{"compound": "tetragonal Pd4Ag3Ga", "space_group": "I4/mmm, No. 139", "system": "(100) surface plane, 6.2-Å-thick slab", "method": "DFT-PBEsol", "calculated band gap [eV]": 0.00}
{"compound": "tetragonal FePt2Zn", "space_group": "P4/mmm, No. 123", "system": "(110) surface plane, 9.8-Å-thick slab", "method": "DFT (r2SCAN)", "calculated band gap [eV]": 0.00}
{"compound": "monoclinic Sn2PtS5Se", "space_group": "Cm, No. 8", "system": "nanosheet, thickness 1 layer", "method": "r2SCAN+D3(BJ)", "calculated band gap [eV]": 1.72}
{"compound": "orthorhombic Si2GeSn", "space_group": "Fmm2, No. 42", "method": "hybrid DFT (HSE06)", "calculated band gap [eV]": 0.39}
{"compound": "rhombohedral YHfP2", "space_group": "R-3m, No. 166", "method": "DFT-PBEsol", "calculated band gap [eV]": 0.00}
{"compound": "monoclinic LaSbP2", "space_group": "Cm, No. 8", "method": "DFT (r2SCAN)", "calculated band gap [eV]": 0.00}
{"compound": "monoclinic Ge2Sb4STe7", "space_group": "Pm, No. 6", "system": "nanosheet, thickness 1 layer", "method": "HSE12s+SOC", "calculated band gap [eV]": 0.39}
{"compound": "rhombohedral VTlF2", "space_group": "R-3m, No. 166", "method": "HSEsol", "calculated band gap [eV]": 0.00}
{"compound": "EuRu2As2", "system": "(101)-oriented slab, approximately 8 Å thick, with Sb on the outermost As sites", "method": "hybrid DFT (HSE06)", "calculated band gap [eV]": 0.00}
{"compound": "tetragonal KLaZrSnO6", "space_group": "I-4, No. 82", "method": "DFT (r2SCAN)", "calculated band gap [eV]": 4.47}
{"compound": "rhombohedral Ba3Au", "space_group": "R-3m, No. 166", "system": "(11-20) surface plane, 11.5-Å-thick slab", "method": "DFT-PBEsol", "calculated band gap [eV]": 0.00}
{"compound": "trigonal Zr4CN3", "space_group": "P-3m1, No. 164", "system": "(11-20) surface plane, 6.4-Å-thick slab", "method": "DFT (r2SCAN)", "calculated band gap [eV]": 0.00}
{"compound": "tetragonal Zr5GaSn2", "space_group": "I4/mcm, No. 140", "method": "DFT-PBEsol", "calculated band gap [eV]": 0.00}
{"compound": "trigonal Li3NdBi2", "space_group": "P-3m1, No. 164", "method": "DFT (r2SCAN)", "calculated band gap [eV]": 0.00}
{"compound": "IrCo3Ni", "space_group": "R3m", "system": "(11-20) surface, 3.8 Å film", "method": "PBEsol+DMFT", "calculated band gap [eV]": 0.00}
{"compound": "hexagonal TiIrP", "space_group": "P-62m, No. 189", "system": "(10-10) surface plane, 5.4-Å-thick slab", "method": "hybrid DFT (HSE06)", "calculated band gap [eV]": 0.00}
{"compound": "tetragonal Ti2NbRh3", "space_group": "P4/mmm, No. 123", "method": "DFT-PBEsol", "calculated band gap [eV]": 0.00}
{"compound": "monoclinic WMoS2Te2", "space_group": "P2/m, No. 10", "system": "nanosheet, 2-layer-thick film", "method": "GW (G0W0 from r2SCAN)", "calculated band gap [eV]": 1.62}
{"compound": "monoclinic Ag2Cu3F8", "space_group": "C2/m, No. 12", "method": "hybrid DFT (HSE06)", "calculated band gap [eV]": 3.55}
{"compound": "ZrTi2SiO8", "space_group": "Cmmm", "method": "hybrid DFT (HSE06)", "calculated band gap [eV]": 3.53}
{"compound": "tetragonal AgCu4", "space_group": "P4/mmm, No. 123", "system": "(101) surface plane, 10.6-Å-thick slab", "method": "r2SCAN+SOC", "calculated band gap [eV]": 0.00}
{"compound": "Sr2Ir2GaSi", "space_group": "P4mm", "method": "hybrid DFT (HSE06)", "calculated band gap [eV]": 0.00}
{"compound": "monoclinic RbAg3Te2", "space_group": "C2/m, No. 12", "system": "(110) surface plane, 8.7-Å-thick slab", "method": "HISS+SOC", "calculated band gap [eV]": 1.64}
{"compound": "orthorhombic Pt6Cu5Sb", "space_group": "Immm, No. 71", "system": "(001) surface plane, 11.9-Å-thick slab", "method": "r2SCAN+SOC", "calculated band gap [eV]": 0.00}